Relaxed structures from a DFT study of a Si dangling bond (backed by three Si) near the interface of HfSiO4 on Si(001)

They can include metastable forms and reference structures, such as a clean host or a free molecule. Learned potentials proposed many of the starting structures, and made any amorphous part.

A reaction's end (H5Hf19O88Si123, charge -1), relaxed in r2SCAN:
235
Lattice="10.8885 0 0 0 10.8885 0 -1.2979 0.0441 32.6726" pbc="T T T"
O 9.26 1.435 0.136
O 1.262 3.951 0.055
O 3.661 6.856 0.087
H 7.809 5.867 0.277
Si 4.871 5.773 0.419
Si 0.275 5.211 0.467
Si 5.612 10.261 0.478
Si 8.119 2.511 0.634
Si 7.473 8.75 0.56
Si 10.365 0.364 0.712
Si 2.594 7.939 0.739
Si 2.335 2.914 0.771
Si 6.888 6.608 1.284
Si 9.367 4.175 1.735
Si 6.49 1.262 1.779
Si 3.869 4.205 1.937
Si 3.878 9.511 1.909
Si 9.195 9.605 1.908
Si 1.081 1.427 2.043
Si 1.126 6.738 2.055
Si 7.942 5.498 3.087
Si 2.494 0.006 3.229
Si 5.208 2.719 3.163
Si 5.248 8.048 3.171
Si 10.577 8.192 3.219
Si 7.848 0.04 3.307
Si 10.611 2.842 3.287
Si 2.525 5.471 3.417
Si 6.575 4.134 4.498
Si 3.82 1.408 4.58
Si 9.231 1.446 4.606
Si 9.205 6.843 4.57
Si 1.093 9.548 4.572
Si 6.457 9.513 4.585
Si 1.09 4.124 4.688
Si 3.864 6.909 4.672
Si 10.616 0.05 5.919
Si 5.21 5.47 5.931
Si 7.858 8.199 5.948
Si 5.165 0.039 5.951
Si 2.454 2.733 5.984
Si 7.884 2.803 5.952
Si 10.585 5.513 5.965
Si 2.432 8.214 5.986
Si 1.081 1.375 7.335
Si 6.523 1.418 7.295
Si 3.832 4.123 7.296
Si 9.245 4.14 7.337
Si 6.538 6.822 7.339
Si 1.059 6.862 7.324
Si 3.795 9.585 7.337
Si 9.249 9.569 7.277
Si 7.886 0.039 8.635
Si 2.447 5.487 8.638
Si 2.438 0.035 8.716
Si -0.281 2.758 8.683
Si 5.179 2.772 8.665
Si 7.893 5.48 8.72
Si -0.296 8.22 8.668
Si 5.158 8.198 8.684
Si 3.83 1.421 10.029
Si 9.218 1.388 10.024
Si 1.109 4.132 10.019
Si 3.777 6.835 10.04
Si 6.545 9.568 10.029
Si 6.512 4.112 10.068
Si 9.253 6.87 10.051
Si 1.065 9.543 10.055
Si -0.317 0.021 11.376
Si 5.187 0.053 11.381
Si 7.851 2.717 11.418
Si 2.496 2.797 11.383
Si -0.252 5.504 11.37
Si 5.141 5.488 11.409
Si 2.422 8.181 11.429
Si 7.886 8.208 11.424
Si 1.105 1.394 12.629
Si 9.249 4.13 12.662
Si 3.832 9.573 12.717
Si 6.49 1.369 12.847
Si 3.83 4.136 12.828
Si 1.07 6.819 12.825
Si 6.494 6.847 12.767
Si 9.233 9.573 12.803
Si -0.229 2.768 13.928
Si 2.44 0.054 14.004
Si 7.853 5.413 14.043
Si 5.167 8.26 14.142
Si 5.152 2.757 14.242
Si 2.467 5.486 14.206
Si -0.321 8.187 14.167
Si 7.85 10.877 14.214
Si 9.321 1.461 15.297
Si 1.055 4.045 15.422
Si 9.088 6.833 15.436
Si 1.152 9.578 15.406
Si 3.666 1.389 15.51
Si 6.603 4.084 15.578
Si 3.856 6.882 15.55
Si 6.521 9.506 15.689
Si -0.128 0.207 16.613
Si -0.502 5.308 16.584
Si 5.623 5.886 16.715
Si 8.357 2.975 16.797
Si 2.734 8.533 16.824
Si 4.894 10.795 16.827
Si 2.013 2.454 16.894
Si 7.32 7.553 16.889
O 9.359 4.211 17.259
O 0.898 1.285 17.393
O 3.846 9.645 17.535
H 9.978 10.346 17.626
O 0.319 6.186 17.677
O 5.351 0.823 18.116
O 8.201 2.048 18.103
H 5.25 5.533 18.108
O 2.069 8.211 18.289
O 2.377 2.989 18.379
O 7.621 7.54 18.506
Hf 0.572 7.169 19.314
O 3.139 0.64 19.621
Si 4.771 0.997 19.609
O -0.325 0.449 19.84
O 9.901 8.562 19.774
Hf 3.185 9.411 19.888
Hf 8.826 1.72 19.958
Hf 1.503 2.09 19.974
O 9.8 5.883 20.008
O -0.129 3.257 20.145
O 4.144 7.727 20.092
O 5.078 2.442 20.236
O 7.497 0.382 20.299
O 4.317 5.038 20.253
O 1.932 6.25 20.328
O 1.259 9.216 20.344
O 8.309 3.636 20.449
Hf 8.228 7.285 20.368
Si -0.242 9.841 20.511
O 5.189 10.532 20.472
Si 9.701 4.385 20.719
Si 3.504 6.364 20.738
Si 4.224 3.612 21.012
O 2.684 3.161 21.095
O 7.587 8.984 21.274
Si 6.61 10.358 21.442
O 7.03 6.22 21.656
O 1.374 0.94 21.888
O 9.324 1.655 22.107
O 3.158 9.753 22.052
O -0.64 9.898 22.072
O 9.945 4.725 22.295
O 3.611 6.562 22.318
O 9.28 7.355 22.349
O 4.889 3.871 22.502
O 5.725 9.24 22.606
Si 2.655 0.288 22.716
O 6.905 0.565 22.652
O 3.827 1.343 22.913
Si 8.013 1.661 23.125
Si 9.645 6.028 23.222
Hf 7.332 7.998 23.199
Hf -0.192 0.383 23.324
Hf 6.534 5.03 23.335
Hf 4.118 8.188 23.326
O 7.331 3.105 23.368
O 5.724 6.96 23.903
O 2.072 7.982 24.019
O 8.234 5.891 24.056
O 1.843 10.89 24.105
Hf 4.564 2.667 24.202
O 0.028 6.179 24.18
O 8.896 0.986 24.354
O 7.83 9.134 24.661
Si 1.333 6.805 24.877
O 5.67 1.284 25.008
O -0.246 10.005 24.952
O 5.606 4.371 25.159
O 2.424 5.641 25.192
O 3.973 9.203 25.159
O 2.986 3.09 25.308
Hf 1.747 9.415 25.737
Hf 8.857 10.306 25.808
Si 2.505 4.366 26.191
O 0.957 7.66 26.2
Si 5.899 1.082 26.575
Si 4.52 9.258 26.692
O 7.432 0.662 26.918
O 1.047 4.253 26.913
O -1.07 1.151 26.953
O 5.656 8.165 27.059
O 5.039 10.725 27.082
Hf 5.697 4.412 27.219
O 1.185 10.612 27.211
O 5.603 2.481 27.285
O 3.57 4.589 27.418
O 8.978 9.148 27.406
O 3.145 9.082 27.508
O 7.617 4.699 27.72
Si 0.192 0.752 27.828
O 1.111 1.996 28.391
O 5.175 6.132 28.614
Si 5.796 7.635 28.615
Hf 8.394 1.079 28.685
Hf 0.578 4.085 28.767
O 9.552 3.187 28.875
Si 8.471 8.869 28.91
Si 8.632 4.583 28.978
O -0.94 5.593 29.046
O 7.381 7.655 28.988
O 3.513 0.832 29.065
O -0.602 0.277 29.191
O 5.245 3.802 29.52
O 7.825 10.245 29.457
Si 2.286 1.685 29.581
O 1.596 5.713 29.603
O 4.902 8.551 29.579
Hf 3.648 5.026 29.673
Hf 3.355 9.773 29.702
O 7.15 2.062 29.765
O -1.092 8.494 29.831
O 2.383 3.301 29.869
O 1.62 8.784 29.921
O 7.71 4.534 30.316
Si 6.531 3.388 30.425
Hf 0.174 7.007 30.413
O 1.55 0.683 30.628
Hf 0.193 10.092 30.767
O 3.877 5.322 31.545
O 3.838 10.265 31.582
O -0.941 6.08 31.72
H 6.673 8.691 31.828
O 6.105 3.162 31.954
O 0.43 8.407 32.059
O -1.048 10.774 32.063
H 1.773 2.253 32.371

A reaction's end (H5Hf19O88Si123, charge -1), relaxed in r2SCAN:
235
Lattice="10.8885 0 0 0 10.8885 0 -1.2979 0.0441 32.6726" pbc="T T T"
O 1.137 3.967 0.086
O 9.211 1.477 0.163
Si 4.76 6.233 0.178
Si 0.177 5.242 0.49
Si 5.649 10.257 0.478
Si 8.049 2.528 0.637
Si 10.357 0.414 0.657
Si 2.386 7.898 0.694
Si 7.442 8.647 0.679
Si 2.294 2.985 0.751
Si 6.439 1.278 1.785
Si 9.282 4.191 1.758
Si 3.878 4.355 1.766
Si 6.479 6.823 1.807
Si 3.829 9.449 1.788
Si 9.206 9.62 1.868
Si 1.072 1.448 2.013
Si 1.026 6.731 2.118
Si 5.133 2.799 3.081
Si 7.895 5.508 3.145
Si 2.472 10.868 3.175
Si 7.851 0.064 3.268
Si 10.581 2.85 3.276
Si 5.143 8.133 3.252
Si 10.526 8.219 3.252
Si 2.507 5.445 3.36
Si 3.799 1.419 4.51
Si 6.54 4.101 4.499
Si 9.221 1.447 4.599
Si 9.189 6.844 4.599
Si 1.082 9.555 4.566
Si 6.489 9.552 4.592
Si 1.076 4.126 4.665
Si 3.812 6.848 4.682
Si 5.138 0.062 5.919
Si 10.608 0.054 5.915
Si 7.865 2.788 5.948
Si 5.201 5.45 5.937
Si 2.432 2.717 5.951
Si 10.586 5.511 5.964
Si 2.423 8.221 5.978
Si 7.84 8.194 5.966
Si 1.067 1.379 7.329
Si 6.51 1.405 7.29
Si 3.809 4.102 7.282
Si 9.231 4.138 7.324
Si 6.512 6.82 7.345
Si 1.061 6.856 7.32
Si 3.788 9.594 7.321
Si 9.242 9.57 7.274
Si 7.874 0.032 8.634
Si 2.442 5.477 8.634
Si 2.426 0.037 8.706
Si -0.296 2.761 8.676
Si 5.163 2.762 8.656
Si 7.881 5.478 8.713
Si -0.299 8.219 8.659
Si 5.14 8.204 8.681
Si 3.818 1.416 10.025
Si 9.207 1.387 10.018
Si 1.098 4.129 10.015
Si 3.766 6.832 10.035
Si 9.247 6.867 10.04
Si 1.057 9.543 10.049
Si 6.535 9.564 10.028
Si 6.501 4.107 10.056
Si -0.325 0.021 11.369
Si 5.177 0.051 11.378
Si 7.841 2.715 11.412
Si 2.486 2.795 11.378
Si -0.26 5.503 11.365
Si 5.135 5.487 11.401
Si 2.412 8.178 11.424
Si 7.88 8.204 11.417
Si 1.098 1.391 12.625
Si 9.241 4.128 12.657
Si 3.824 9.568 12.713
Si 6.481 1.368 12.841
Si 3.824 4.136 12.822
Si 1.062 6.817 12.82
Si 6.49 6.842 12.763
Si 9.226 9.571 12.795
Si -0.234 2.768 13.924
Si 2.435 0.052 14
Si 7.849 5.411 14.042
Si 5.163 8.257 14.137
Si 5.147 2.759 14.237
Si 2.462 5.487 14.201
Si -0.328 8.186 14.162
Si 7.843 10.877 14.206
Si 9.313 1.461 15.289
Si 1.052 4.045 15.418
Si 9.085 6.832 15.432
Si 1.147 9.575 15.4
Si 3.663 1.389 15.504
Si 3.851 6.882 15.547
Si 6.6 4.083 15.577
Si 6.519 9.504 15.683
Si -0.135 0.205 16.602
Si -0.501 5.311 16.582
Si 5.62 5.887 16.712
Si 8.357 2.974 16.797
Si 2.732 8.536 16.822
Si 4.894 10.797 16.821
Si 2.01 2.452 16.889
Si 7.32 7.553 16.889
O 9.358 4.213 17.252
O 0.893 1.282 17.372
O 3.847 9.647 17.523
H 9.972 10.348 17.619
O 0.323 6.187 17.672
O 5.355 0.823 18.109
O 8.21 2.045 18.101
H 5.246 5.534 18.103
O 2.066 8.217 18.284
O 2.375 2.981 18.375
O 7.626 7.541 18.503
Hf 0.581 7.167 19.314
O 3.149 0.64 19.619
Si 4.781 0.997 19.606
O -0.31 0.448 19.837
O 9.912 8.563 19.769
Hf 3.195 9.414 19.902
Hf 8.839 1.716 19.959
Hf 1.515 2.093 19.986
O 9.81 5.883 20.004
O -0.116 3.26 20.146
O 4.156 7.728 20.069
O 5.089 2.443 20.233
O 7.508 0.38 20.294
O 4.334 5.039 20.251
O 1.949 6.25 20.32
O 8.32 3.633 20.443
Hf 8.236 7.286 20.369
O 1.269 9.209 20.351
Si -0.231 9.84 20.511
O 5.2 10.534 20.469
Si 9.71 4.386 20.717
Si 3.522 6.369 20.728
Si 4.242 3.615 21.014
O 2.701 3.166 21.097
O 7.596 8.985 21.272
Si 6.62 10.359 21.441
O 7.043 6.222 21.652
O 1.391 0.942 21.889
O 9.337 1.653 22.102
O 3.174 9.757 22.053
O -0.631 9.899 22.07
O 9.953 4.727 22.292
O 3.634 6.577 22.306
O 9.294 7.357 22.341
O 4.906 3.873 22.503
O 6.916 0.571 22.646
O 5.736 9.244 22.609
Si 2.67 0.292 22.721
O 3.844 1.345 22.923
Si 8.028 1.661 23.124
Si 9.66 6.033 23.218
Hf 7.347 8.001 23.2
Hf -0.179 0.378 23.328
Hf 6.554 5.03 23.338
Hf 4.135 8.188 23.339
O 7.355 3.11 23.36
O 5.739 6.963 23.905
O 2.084 7.984 24.006
O 8.251 5.902 24.054
O 1.856 10.89 24.105
Hf 4.589 2.672 24.209
O 0.044 6.181 24.173
O 8.91 0.982 24.351
O 7.845 9.139 24.657
Si 1.352 6.806 24.868
O -0.233 9.998 24.947
O 5.719 1.304 25.006
O 5.638 4.378 25.157
O 2.444 5.64 25.173
O 3.972 9.189 25.181
O 3.015 3.095 25.317
Hf 1.763 9.412 25.738
Hf 8.874 10.301 25.817
Si 2.532 4.379 26.19
O 0.983 7.655 26.195
Si 5.925 1.091 26.577
Si 4.525 9.273 26.716
O 7.444 0.635 26.941
O -1.057 1.164 26.936
O 1.08 4.274 26.924
O 5.693 8.211 27.072
O 5.02 10.759 27.059
Hf 5.743 4.428 27.226
O 1.214 10.641 27.182
O 5.652 2.497 27.283
O 3.61 4.617 27.403
O 9.022 9.131 27.397
O 3.157 9.084 27.542
Si 0.219 0.78 27.801
O 7.655 4.707 27.754
O 1.143 2.011 28.381
O 5.21 6.16 28.594
Si 5.84 7.662 28.621
Hf 8.418 1.076 28.699
Hf 0.605 4.095 28.78
O 9.571 3.168 28.893
Si 8.547 8.842 28.912
Si 8.665 4.572 29.02
O 7.427 7.653 28.992
O 3.542 0.834 29.06
O -0.903 5.566 29.125
O -0.567 0.284 29.155
O 5.266 3.819 29.504
O 7.906 10.222 29.47
Si 2.317 1.691 29.574
Hf 3.673 5.06 29.639
O 1.625 5.713 29.611
O 4.952 8.582 29.586
Hf 3.391 9.787 29.748
O 7.149 2.039 29.783
O -1.001 8.463 29.808
O 2.421 3.308 29.87
O 1.68 8.779 30.088
O 7.725 4.508 30.347
Si 6.532 3.376 30.423
O 1.583 0.678 30.613
Hf 0.251 6.986 30.57
Hf 0.18 10.116 30.75
O 3.952 5.536 31.467
O 3.943 10.364 31.577
O -1.061 6.136 31.77
O 6.064 3.187 31.948
O -1.082 0.051 31.96
H 6.549 8.31 31.969
O 0.185 8.551 32.139
H 1.657 2.313 32.31
O 1.776 6.676 32.467
H 3.768 7.747 32.517

A reaction's end (H5Hf19O88Si123, charge -1), relaxed in r2SCAN:
235
Lattice="10.8885 0 0 0 10.8885 0 -1.2979 0.0441 32.6726" pbc="T T T"
O 9.284 1.363 0.089
O 1.227 3.984 0.078
O 3.675 6.746 0.145
Si 7.561 8.509 0.324
Si 5.766 10.15 0.416
Si 0.178 5.176 0.537
Si 4.9 5.701 0.528
Si 8.118 2.404 0.602
Si 10.365 0.257 0.678
Si 2.609 7.872 0.691
Si 2.287 2.909 0.772
Si 6.505 1.168 1.769
Si 9.294 4.103 1.756
Si 6.536 6.921 1.754
Si 3.885 9.519 1.787
Si 9.127 9.495 1.827
Si 1.042 1.386 2.017
Si 3.857 4.123 1.968
Si 1.109 6.726 2.043
Si 7.883 5.477 3.078
Si 5.223 2.638 3.156
Si 5.14 8.119 3.236
Si 10.553 8.177 3.192
Si 2.49 10.857 3.184
Si 10.583 2.794 3.295
Si 7.89 10.867 3.271
Si 2.504 5.43 3.396
Si 6.57 4.073 4.494
Si 9.213 6.792 4.545
Si 1.089 9.515 4.541
Si 3.819 1.346 4.562
Si 9.224 1.391 4.611
Si 6.504 9.502 4.594
Si 1.078 4.082 4.674
Si 3.83 6.835 4.689
Si 10.627 0.011 5.911
Si 5.218 5.418 5.929
Si 7.872 8.142 5.941
Si 5.159 10.881 5.948
Si 2.455 2.688 5.96
Si 7.886 2.759 5.95
Si 10.582 5.47 5.956
Si 2.422 8.192 5.975
Si 1.085 1.341 7.326
Si 6.523 1.376 7.289
Si 3.826 4.078 7.284
Si 9.243 4.102 7.332
Si 1.058 6.826 7.31
Si 6.538 6.783 7.335
Si 3.794 9.545 7.336
Si 9.256 9.53 7.265
Si 2.449 5.453 8.626
Si 7.891 10.889 8.626
Si -0.277 2.726 8.675
Si 5.176 2.733 8.656
Si 7.896 5.446 8.717
Si -0.29 8.188 8.661
Si 5.16 8.162 8.68
Si 2.442 10.894 8.711
Si 3.831 1.39 10.027
Si 9.221 1.356 10.015
Si 1.111 4.103 10.012
Si 3.778 6.801 10.032
Si 9.257 6.84 10.043
Si 1.068 9.515 10.049
Si 6.548 9.537 10.022
Si 6.513 4.079 10.058
Si 5.192 0.025 11.375
Si 7.856 2.688 11.409
Si 2.5 2.773 11.378
Si -0.246 5.478 11.364
Si 5.146 5.46 11.401
Si 2.427 8.154 11.42
Si 7.892 8.182 11.415
Si -0.312 10.884 11.37
Si 1.109 1.372 12.623
Si 9.251 4.106 12.654
Si 3.836 9.547 12.711
Si 6.494 1.345 12.839
Si 3.835 4.115 12.823
Si 1.075 6.796 12.818
Si 6.499 6.824 12.76
Si 9.237 9.55 12.796
Si -0.224 2.75 13.922
Si 2.448 0.035 13.996
Si 7.861 5.396 14.037
Si 5.173 8.241 14.139
Si 5.16 2.739 14.234
Si 2.475 5.471 14.201
Si -0.315 8.167 14.161
Si 7.855 10.858 14.207
Si 9.323 1.445 15.289
Si 1.058 4.034 15.414
Si 9.092 6.819 15.431
Si 1.159 9.561 15.398
Si 3.671 1.376 15.5
Si 6.609 4.071 15.57
Si 3.862 6.87 15.551
Si 6.525 9.493 15.687
Si -0.122 0.193 16.602
Si -0.493 5.301 16.583
Si 5.63 5.871 16.714
Si 8.364 2.966 16.787
Si 2.743 8.528 16.823
Si 4.902 10.795 16.826
Si 2.018 2.444 16.881
Si 7.326 7.543 16.889
O 9.369 4.199 17.25
O 0.906 1.272 17.369
O 3.854 9.644 17.532
H 9.99 10.333 17.621
O 0.326 6.179 17.676
O 5.355 0.834 18.109
O 8.205 2.04 18.092
H 5.258 5.514 18.105
O 2.075 8.212 18.286
O 2.378 2.987 18.363
O 7.63 7.54 18.504
Hf 0.579 7.172 19.313
O 3.15 0.655 19.618
Si 4.782 1.013 19.607
O -0.313 0.46 19.83
O 9.914 8.572 19.771
Hf 8.84 1.73 19.949
Hf 3.195 9.428 19.89
Hf 1.515 2.11 19.978
O 9.808 5.896 20.009
O -0.116 3.276 20.145
O 4.149 7.741 20.104
O 5.088 2.457 20.242
O 7.51 0.397 20.296
O 4.336 5.053 20.269
O 1.943 6.256 20.325
O 1.271 9.226 20.343
O 8.319 3.647 20.433
Hf 8.234 7.298 20.373
Si -0.23 9.853 20.507
O 5.204 10.549 20.467
Si 9.706 4.398 20.719
Si 3.511 6.375 20.747
Si 4.24 3.625 21.029
O 2.695 3.184 21.09
O 7.605 9.004 21.272
Si 6.624 10.378 21.442
O 7.038 6.233 21.659
O 1.388 0.964 21.876
O 3.176 9.788 22.045
O 9.333 1.68 22.09
O -0.628 9.92 22.067
O 9.943 4.74 22.296
O 3.61 6.577 22.327
O 9.289 7.373 22.343
O 4.89 3.886 22.525
O 6.917 0.596 22.648
O 5.744 9.266 22.596
Si 2.67 0.321 22.711
O 3.824 1.391 22.925
Si 8.024 1.699 23.111
Si 9.651 6.048 23.22
Hf 7.349 8.024 23.204
Hf -0.179 0.413 23.314
Hf 4.134 8.217 23.312
O 7.347 3.141 23.367
Hf 6.534 5.055 23.35
O 5.734 6.99 23.899
O 2.098 8.021 24.025
O 8.243 5.921 24.059
O 1.851 10.92 24.092
Hf 4.54 2.703 24.249
O 0.044 6.213 24.164
O 8.913 1.042 24.343
O 7.84 9.179 24.654
Si 1.331 6.857 24.879
O -0.242 10.056 24.944
O 5.628 1.288 25.033
O 4.028 9.271 25.114
O 5.593 4.398 25.177
O 2.418 5.697 25.217
O 2.972 3.152 25.365
Hf 1.785 9.459 25.731
Hf 8.865 10.372 25.787
Si 2.484 4.438 26.233
O 0.935 7.726 26.183
Si 5.882 1.104 26.602
Si 4.559 9.252 26.653
O 7.438 0.74 26.921
O 1.016 4.339 26.942
O -1.051 1.194 26.956
O 5.675 8.117 26.973
O 5.086 10.704 27.137
O 1.28 10.761 27.13
O 5.512 2.503 27.282
Hf 5.633 4.432 27.252
O 3.167 9.091 27.438
O 9.023 9.228 27.384
O 3.531 4.688 27.474
O 7.565 4.66 27.731
Si 0.237 0.811 27.806
O 1.104 2.078 28.411
Si 5.872 7.674 28.557
Hf 8.428 1.095 28.683
O 5.2 6.193 28.684
Hf 0.544 4.126 28.788
O 9.522 3.17 28.907
O 7.467 7.661 28.893
Si 8.524 8.904 28.879
Si 8.56 4.534 28.995
O 3.527 1.033 29.076
O -1.041 5.573 29.075
O -0.533 0.272 29.159
O 5.098 8.747 29.449
O 5.176 3.837 29.539
O 7.879 10.261 29.465
Si 2.264 1.806 29.629
Hf 3.552 9.968 29.635
O 7.083 2.057 29.679
O 1.477 5.754 29.723
Hf 3.634 5.128 29.786
O -1.032 8.509 29.784
O 2.334 3.423 29.904
O 1.82 9.091 29.868
H 3.048 7.274 30.205
O 7.646 4.494 30.334
Si 6.463 3.349 30.407
Hf -0.068 6.896 30.492
H 3.752 7.241 30.476
O 1.525 0.858 30.697
Hf 0.315 10.124 30.718
O 3.963 10.37 31.537
O 3.99 5.215 31.685
O -1.208 6.052 31.794
O 6.084 3.068 31.939
O 0.521 8.288 31.94
O -0.967 10.668 32.081
H 1.733 2.293 32.361

A reaction's end (H5Hf19O88Si123, charge -1), relaxed in r2SCAN:
235
Lattice="10.8885 0 0 0 10.8885 0 -1.2979 0.0441 32.6726" pbc="T T T"
Si 9.546 0.043 0.006
O 9.285 1.651 0.145
O 1.177 3.912 0.108
O 3.547 6.832 0.051
Si 0.252 5.215 0.475
Si 4.752 5.754 0.459
Si 5.605 10.216 0.483
Si 8.054 2.606 0.637
Si 7.357 8.57 0.72
Si 2.196 2.793 0.815
Si 2.537 7.955 0.75
Si 6.463 1.26 1.749
Si 9.316 4.217 1.765
Si 6.365 6.82 1.846
Si 0.894 1.197 1.871
Si 3.77 4.127 1.9
Si 3.817 9.552 1.9
Si 9.15 9.577 1.87
Si 1.093 6.739 2.069
Si 5.17 2.706 3.144
Si 7.873 5.506 3.121
Si 2.437 0.084 3.207
Si 10.624 2.765 3.192
Si 10.564 8.22 3.205
Si 7.848 0.054 3.261
Si 5.091 8.155 3.311
Si 2.489 5.435 3.396
Si 6.553 4.088 4.505
Si 3.807 1.393 4.58
Si 9.232 1.448 4.572
Si 1.042 4.074 4.637
Si 9.189 6.861 4.558
Si 1.099 9.563 4.552
Si 6.497 9.551 4.611
Si 3.794 6.833 4.721
Si 10.606 0.047 5.899
Si 7.88 2.77 5.945
Si 5.208 5.436 5.946
Si 10.571 5.495 5.928
Si 5.151 0.042 5.961
Si 2.434 2.727 5.963
Si 2.403 8.217 5.991
Si 7.86 8.196 5.965
Si 1.069 1.371 7.322
Si 6.524 1.4 7.304
Si 3.808 4.102 7.296
Si 9.233 4.132 7.318
Si 1.038 6.841 7.311
Si 6.525 6.815 7.34
Si 3.786 9.575 7.337
Si 9.251 9.574 7.279
Si 7.886 0.029 8.646
Si 2.435 5.479 8.634
Si 2.426 0.032 8.708
Si -0.289 2.756 8.671
Si 5.167 2.756 8.661
Si 7.887 5.471 8.711
Si -0.301 8.213 8.661
Si 5.148 8.192 8.685
Si 3.821 1.41 10.028
Si 9.217 1.387 10.024
Si 1.1 4.124 10.015
Si 3.767 6.828 10.037
Si 9.247 6.863 10.043
Si 1.059 9.537 10.05
Si 6.54 9.559 10.03
Si 6.504 4.104 10.058
Si -0.318 0.018 11.373
Si 5.181 0.046 11.38
Si 7.846 2.714 11.413
Si 2.49 2.792 11.38
Si -0.257 5.5 11.366
Si 5.137 5.483 11.402
Si 2.417 8.178 11.426
Si 7.883 8.201 11.42
Si 1.103 1.389 12.629
Si 9.244 4.127 12.659
Si 3.829 9.567 12.716
Si 6.486 1.365 12.842
Si 3.827 4.133 12.823
Si 1.066 6.816 12.821
Si 6.492 6.841 12.763
Si 9.23 9.57 12.798
Si -0.232 2.767 13.925
Si 2.44 0.052 14.003
Si 7.852 5.412 14.043
Si 5.167 8.256 14.14
Si 5.151 2.756 14.238
Si 2.466 5.486 14.201
Si -0.324 8.185 14.165
Si 7.847 10.875 14.209
Si 9.317 1.46 15.293
Si 1.053 4.046 15.417
Si 9.087 6.833 15.435
Si 1.151 9.576 15.403
Si 3.667 1.389 15.506
Si 3.855 6.882 15.549
Si 6.602 4.084 15.575
Si 6.521 9.505 15.687
Si -0.129 0.207 16.607
Si -0.5 5.31 16.584
Si 5.623 5.885 16.715
Si 8.357 2.976 16.794
Si 2.736 8.536 16.822
Si 4.897 10.8 16.825
Si 2.013 2.455 16.886
Si 7.321 7.553 16.892
O 9.361 4.212 17.255
O 0.898 1.286 17.379
O 3.848 9.65 17.532
H 9.979 10.348 17.623
O 0.323 6.185 17.679
O 5.357 0.829 18.113
O 8.204 2.05 18.101
H 5.25 5.531 18.107
O 2.072 8.215 18.286
O 2.381 2.991 18.37
O 7.626 7.541 18.508
Hf 0.582 7.171 19.315
O 3.151 0.649 19.622
Si 4.784 1.006 19.609
O -0.313 0.456 19.834
O 9.913 8.567 19.772
Hf 3.196 9.42 19.888
Hf 8.839 1.727 19.954
Hf 1.517 2.103 19.977
O 9.811 5.89 20.012
O -0.115 3.269 20.148
O 4.157 7.736 20.08
O 5.092 2.451 20.238
O 7.513 0.388 20.298
O 4.338 5.048 20.258
O 1.949 6.256 20.326
O 1.271 9.222 20.344
O 8.321 3.643 20.446
Hf 8.238 7.292 20.372
Si -0.23 9.848 20.506
O 5.204 10.542 20.471
Si 9.71 4.392 20.723
Si 3.521 6.375 20.734
Si 4.243 3.622 21.019
O 2.7 3.175 21.092
O 7.6 8.993 21.276
Si 6.623 10.369 21.443
O 7.043 6.229 21.663
O 1.39 0.953 21.879
O 3.175 9.766 22.048
O 9.337 1.668 22.098
O -0.629 9.91 22.067
O 9.953 4.734 22.299
O 3.632 6.583 22.313
O 9.294 7.365 22.351
O 4.901 3.883 22.511
O 6.916 0.582 22.65
O 5.739 9.253 22.608
Si 2.671 0.302 22.708
O 3.837 1.362 22.918
Si 8.028 1.676 23.12
Si 9.66 6.039 23.226
Hf 7.347 8.01 23.202
Hf -0.177 0.396 23.316
Hf 6.548 5.041 23.348
Hf 4.135 8.201 23.332
O 7.351 3.12 23.37
O 5.738 6.975 23.911
O 2.091 7.991 24.018
O 8.25 5.907 24.062
O 1.855 10.901 24.091
Hf 4.57 2.684 24.218
O 0.048 6.189 24.18
O 8.915 1.002 24.345
O 7.841 9.162 24.652
Si 1.348 6.822 24.884
O -0.23 10.018 24.942
O 5.673 1.297 25.021
O 5.621 4.381 25.172
O 2.44 5.662 25.212
O 3.983 9.225 25.168
O 3.001 3.114 25.334
Hf 1.764 9.436 25.722
Hf 8.876 10.323 25.802
Si 2.525 4.392 26.217
O 0.968 7.687 26.198
Si 5.922 1.094 26.586
Si 4.53 9.273 26.703
O 7.465 0.693 26.911
O -1.039 1.191 26.936
O 1.066 4.284 26.942
O 5.658 8.166 27.058
O 1.267 10.721 27.136
O 5.07 10.733 27.101
Hf 5.711 4.424 27.243
O 5.627 2.492 27.301
O 3.59 4.615 27.445
O 9.023 9.118 27.36
O 3.155 9.098 27.52
O 7.634 4.716 27.741
Si 0.239 0.799 27.795
O 1.134 2.035 28.424
O 5.19 6.154 28.648
Si 5.817 7.655 28.618
Hf 8.438 1.111 28.679
Hf 0.608 4.115 28.797
O 9.578 3.21 28.89
Si 8.509 8.869 28.866
Si 8.658 4.606 28.994
O 7.406 7.667 28.97
O -0.55 0.259 29.129
O 3.507 0.839 29.111
O -0.913 5.615 29.069
O 7.853 10.256 29.367
O 5.268 3.822 29.513
Si 2.293 1.712 29.628
O 1.634 5.741 29.634
O 4.933 8.582 29.58
Hf 3.681 5.056 29.726
Hf 3.361 9.77 29.703
O 7.184 2.071 29.797
O -1.073 8.498 29.812
O 2.417 3.329 29.91
O 1.613 8.799 29.933
O 7.73 4.554 30.331
Si 6.549 3.406 30.429
Hf 0.202 7.043 30.434
O 1.53 0.733 30.675
Hf 0.184 10.14 30.779
O 3.944 5.396 31.606
O 3.823 10.23 31.593
O -0.906 6.097 31.739
H 7.111 10.542 31.817
O 9.583 10.791 31.79
O 6.051 3.257 31.948
H 6.486 8.187 32.028
O 0.384 8.488 32.089
H 1.72 2.269 32.391
